Computed values

We ran PBEsol + spin-orbit coupling + Boltzmann transport on fcc Ir(110) with one adsorbed O atom per cell (125 Å² surface cell) (remark: the same calculation in r2SCAN missed its lab check) and found that its non-specularity 1 − p of electron scattering (0 if specular) is 0.555, its dρ/d(1/t) per surface in the thick-film limit, averaged over transport directions is 4.08 μΩ cm nm, its surface-scattering contribution to the resistivity–thickness product per surface, thick-film limit, current along [1-10] is 3.32 μΩ cm nm, its surface-scattering contribution to the resistivity–thickness product per surface, thick-film limit, current along [001] is 4.83 μΩ cm nm, its diffuse electron scattering cross section per defect is 14.9 Å² and its defect contribution to resistivity times film thickness, relative to the clean surface and normalized to 1 defect/nm² is 1.09 μΩ cm nm.
We ran PBEsol + Boltzmann transport on bcc W(100) with an ordered adlayer of one H atom per primitive surface cell (smallest surface unit cell) (remark: the same calculation in r2SCAN missed its lab check; the bare face reconstructs in a wider cell; the layer's order was imposed; the layer has no moiré or disorder to scatter from) and found that its non-specularity 1 − p of electron scattering (0 if specular) is 0.761 and its one surface's contribution to (ρ − ρ<sub>0</sub>)d in a thick film is 13.18 μΩ cm nm.
We ran r²SCAN + Boltzmann transport on bcc Mo(110) roughened by a compact island of about half a monolayer of its own atoms (112 Å² surface supercell) (remark: this method missed its lab check) and found that its non-specularity 1 − p of electron scattering (0 if specular) is 0.771, its dρ/d(1/t) per surface in the thick-film limit, averaged over transport directions is 8.12 μΩ cm nm, its surface-scattering contribution to the resistivity–thickness product per surface, thick-film limit, current along [001] is 9.56 μΩ cm nm and its surface-scattering contribution to the resistivity–thickness product per surface, thick-film limit, current along [1-10] is 6.68 μΩ cm nm.
When N adatom on fcc Cu(110), one per surface cell (108 Å² surface supercell) is calculated with r²SCAN + Boltzmann transport (remark: this method missed its lab check), the non-specularity 1 − p of electron scattering (0 if specular) is 0.515, the dρ/d(1/t) per surface in the thick-film limit, averaged over transport directions is 6.78 μΩ cm nm, the surface-scattering contribution to the resistivity–thickness product per surface, thick-film limit, current along [1-10] is 6.10 μΩ cm nm, the surface-scattering contribution to the resistivity–thickness product per surface, thick-film limit, current along [001] is 7.46 μΩ cm nm, the diffuse electron scattering cross section per defect is 44.0 Å² and the defect contribution to resistivity times film thickness, relative to the clean surface and normalized to 1 defect/nm² is 5.79 μΩ cm nm.
We ran PBEsol + Boltzmann transport on CsCl-type RuAl(110) roughened by a compact island of about half a monolayer of its own atoms (101 Å² surface supercell) (remark: the same calculation in r2SCAN missed its lab check on pure metals) and found that its non-specularity 1 − p of electron scattering (0 if specular) is 0.749, its dρ/d(1/t) per surface in the thick-film limit, averaged over transport directions is 8.14 μΩ cm nm, its surface-scattering contribution to the resistivity–thickness product per surface, thick-film limit, current along [001] is 4.22 μΩ cm nm and its surface-scattering contribution to the resistivity–thickness product per surface, thick-film limit, current along [1-10] is 12.06 μΩ cm nm.
When N adatom on fcc Rh(110), one per surface cell (123 Å² surface supercell) is calculated with PBEsol + Boltzmann transport (remark: the same calculation in r2SCAN missed its lab check), the non-specularity 1 − p of electron scattering (0 if specular) is 0.583, the dρ/d(1/t) per surface in the thick-film limit, averaged over transport directions is 3.50 μΩ cm nm, the surface-scattering contribution to the resistivity–thickness product per surface, thick-film limit, current along [1-10] is 2.85 μΩ cm nm, the surface-scattering contribution to the resistivity–thickness product per surface, thick-film limit, current along [001] is 4.14 μΩ cm nm, the diffuse electron scattering cross section per defect is 12.5 Å² and the defect contribution to resistivity times film thickness, relative to the clean surface and normalized to 1 defect/nm² is 0.75 μΩ cm nm.
When F-adsorbed hcp Ru(10-11) surface with one F adatom per surface cell (terminated with the top layer 0.34 Å above the second layer, surface cell area 105 Å²) is calculated with LAK + Boltzmann transport (remark: the same calculation in r2SCAN missed its lab check), the non-specularity 1 − p of electron scattering (0 if specular) is 0.620, the dρ/d(1/t) per surface in the thick-film limit, averaged over transport directions is 5.58 μΩ cm nm, the surface-scattering contribution to the resistivity–thickness product per surface, thick-film limit, current along [1-210] is 5.11 μΩ cm nm, the surface-scattering contribution to the resistivity–thickness product per surface, thick-film limit, current along [10-1-2] is 6.04 μΩ cm nm, the diffuse electron scattering cross section per defect is 10.0 Å² and the defect contribution to resistivity times film thickness, relative to the clean surface and normalized to 1 defect/nm² is 0.90 μΩ cm nm.
When Si-terminated C54 TiSi2(010) with one adsorbed Cl atom per cell (cut with its top layer 0.72 Å above the next (Ti) layer, 163 Å² surface cell, with a the shortest axis and c the longest) is calculated with PBEsol + Boltzmann transport (remark: the same calculation in r2SCAN missed its lab check on pure metals; the bare face reconstructs in this cell), the non-specularity 1 − p of electron scattering (0 if specular) is 0.499, the dρ/d(1/t) per surface in the thick-film limit, averaged over transport directions is 9.67 μΩ cm nm, the surface-scattering contribution to the resistivity–thickness product per surface, thick-film limit, current along [100] is 6.74 μΩ cm nm, the surface-scattering contribution to the resistivity–thickness product per surface, thick-film limit, current along [001] is 12.73 μΩ cm nm, the diffuse electron scattering cross section per defect is 12.5 Å² and the defect contribution to resistivity times film thickness, relative to the clean surface and normalized to 1 defect/nm² is 2.43 μΩ cm nm.